Computed values

Manganese replacing sodium in KNaS [Pnma] (under the most favorable growth conditions for the defect) was studied in r2SCAN with HSE06 band edges (remark: further charges may be stable), where its formation energy at the VBM for charge state +3 equals -1.24 eV.